Calculated properties

compound  space group  system  theory  remark  result
Sr2Al3GaSe8  Pm  -  N12  -  hole mass (harmonic mean over directions) 0.704 m_e
Na6Fe2O5  Cm  -  r²SCAN  doubtful  hole mass (harmonic mean over directions) 3.955 m_e
CdGeCl4  C2/m  -  rev-vdW-DF2  doubtful  hole mass (harmonic mean over directions) 1.338 m_e
Li3GaN2  Ia-3  -1% biaxial strain in the (110) plane  GGA-PBEsol  -  hole mass (harmonic mean over directions) 0.715 m_e; energy relative to the unstrained cell 1.449 meV/atom; mean in-plane stress, positive in tension -2.599 GPa
stibnite Sb2S3  -  -  rev-vdW-DF2  -  hole mass (harmonic mean over directions) 0.901 m_e
IrTeF  P3m1  -  r²SCAN+rVV10  -  hole mass (harmonic mean over directions) 0.379 m_e
Al3PO7  R3m  -  DFT-LDA  -  hole mass (harmonic mean over directions) 2.726 m_e
C10H12As2O4  P-1  -  DFT-LDA  doubtful  hole mass (harmonic mean over directions) 3.655 m_e
TiSn3S7Se  R3m  +2% uniaxial strain along [0001], other dimensions held  LAK  doubtful  hole mass (harmonic mean over directions) 1.037 m_e
orthorhombic SrZrO3  Pnma  +2% biaxial strain in the (100) plane  HSE  doubtful  hole mass (harmonic mean over directions) 8.832 m_e
CsRbNaAs  P6_3mc  at 2 GPa  DFT-LDA  doubtful  hole mass (harmonic mean over directions) 2.884 m_e
W2MoSe6  P-6m2  -  r²SCAN+D3(BJ)  -  hole mass (harmonic mean over directions) 0.909 m_e